GaMgPt2 in P4/mmm was studied in r²SCAN, where its formation energy equals -0.81 eV per atom.

AlAsSe3 in Cmc21 was studied in r2SCAN+rVV10, where its theoretical band gap equals 1.38 eV.

InO6TaTi in Pna2_1 was studied in r²SCAN (remark: without LO-TO splitting), where its highest zone-center phonon frequency equals 841 cm⁻¹.

LiSbSe2 in R-3m was studied in r²SCAN, where its volume equals 23.2 Å³ per atom.

AcO4Ta in C2/c was studied in r²SCAN, where its net magnetic moment equals 0.00 μB per atom.

Within r²SCAN, Rh2HfAl in Fm-3m is found to have a net magnetic moment of 0.00 μB per atom.

In the lab, Ag2Cl6Pt (Fm-3m) shows a formation enthalpy of -527 kJ/mol (single crystal, 298 K). Ag2Cl6Pt in P-31m was studied in r2SCAN+D4, where its formation energy equals -0.67 eV per atom.

ordered NbOBr1.5Cl0.5 in P1 was studied in an independent-particle absorption spectrum (r2SCAN+D4, shifted to HSE06's gap) (remark: by direct transitions alone, 0.27 eV above the indirect gap), where its photon energy at which absorption reaches 1 per μm equals 2.11 eV.

Within r²SCAN, UCoC2 in Amm2 is found to have a largest atomic moment of 1.90 μB, a magnetisation of 0.00 T, a size of the spin polarisation at Fermi level of 0.0 % and a lead of parallel spins over the best other order of -45 meV per magnetic atom.

Within HSE06 with spin-orbit coupling, HgPtSSe in P2_1 is found to have an excess of the least direct gap over the band gap by HSE06 with spin-orbit coupling of 0.27 eV and a narrowing of HSE06's band gap by spin-orbit coupling of 0.04 eV.

Within r2SCAN+rVV10, N3TaTh in Pm-3m is found to have a mean electron effective mass of 0.22 electron masses.

AuIrSc2 in Fm-3m was studied in r²SCAN, where its formation energy equals -0.93 eV per atom.

As measured, Cd2GeO4 (amorphous) has an electron mass of 0.33 m_e. Within a calculation of effective masses (r2SCAN on HSE06's structure, without spin-orbit coupling), Cd2GeO4 in I4/mmm is found to have a mean hole mass of 3.03 mₑ, a density-of-states mass of the electrons of 0.20 mₑ, an electron mass in the lightest direction of 0.20 mₑ, an electron mass in the heaviest direction of 0.21 mₑ, an electrons' distance to the next band at their edge of 3.18 eV and a density-of-states mass of the holes of 14.51 mₑ.

Within r2SCAN+rVV10, for the best-conducting or the mean polarisation, CsI3Sc in P6_3/mmc is found to have an energy of the lowest plasmon for the best-conducting or the mean polarisation of 1.35 eV.

ClNTa in Pmmn was studied in r2SCAN+rVV10, where its formation energy equals -1.42 eV per atom.

Within LDA, C5Mo4Re in P-6m2 is found to have a depth of absorption at 30.4 nm by TDDFT of 10.1 nm, a depth of absorption at 58.4 nm by TDDFT of 5.1 nm, a reflectance at 30.4 nm by TDDFT of 1.57 % and a reflectance at 58.4 nm by TDDFT of 32.6 %.

In experiments on H2Zr (I4/mmm), the density is 5.61 g/cm³ (298 K) and the cohesive energy is 4.19 eV per atom. Within r²SCAN, ε-H2Zr is found to have a density of 5.64 g/cm³, a cohesive energy of 4.09 eV/atom and a states at Fermi level of 0.18 per eV per atom.

AgBr5La2S in Pm was studied in r²SCAN, where its net magnetic moment equals 0.00 μB per atom.

MoSe2Sn5 in P-3m1 was studied in r2SCAN+rVV10, where its difference between the highest and the lowest plasma frequency equals 7.33 eV.

O3Pb2Tl2 in I2_13 was studied in r2SCAN+rVV10, where its formation energy equals -0.94 eV per atom.

SrTiSiO5 in C2/c was studied in a symmetry test for piezoelectricity, where its largest harvesting figure e31,f²/ε equals 0.0 GPa, its hydrostatic piezoelectric coefficient equals 0.0 pC/N, its largest piezoelectric shear coefficient equals 0.0 pC/N and its largest coupling of a shear thickness vibration equals 0.0 %.

AlF4Rb in P4/mmm was studied in r²SCAN, where its density equals 3.71 g/cm³ and its energy above competing phases equals -16 meV/atom.

Within HSE06, Cl4Cs3Tl in Pm-3m is found to have a theoretical least direct gap of 4.84 eV.

GeLi2S2Se in Cmc2_1 was studied in r2SCAN+rVV10 with independent particles and HSE06's gap, at long wavelengths, where its long-wave birefringence by independent particles equals 0.073 and its long-wave refractive index by independent particles equals 2.20.

Within r2SCAN, of the electrons alone, N2TeTh2 in I4/mmm is found to have a birefringence of 0.218 and a refractive index of 2.926.

NaSrSb in P63/mmc was studied in r²SCAN, where its volume equals 31.3 Å³ per atom.

Within PBEsol, Reuss's bound at 300 K, B4Th in P4/mbm is found to have a Reuss bulk modulus at 300 K by PBEsol of 202.6 GPa.

Within r²SCAN, Li3SiZn in R3m is found to have a formation energy of -0.26 eV per atom.

PtSSb in Pmn2_1 was studied in r2SCAN, from the optical spectrum, where its plasma energy of the free electrons equals 4.02 eV.

A15 HgTi3 was studied in r2SCAN, for the best-conducting or the mean polarisation, where its energy of the lowest plasmon for the best-conducting or the mean polarisation equals 6.57 eV.

CsTaMoO6 in Ima2 was studied in r²SCAN, where its theoretical band gap equals 3.15 eV.

LuAgBe3S5 in R3m was studied in r²SCAN, where its net magnetic moment equals 0.00 μB per atom.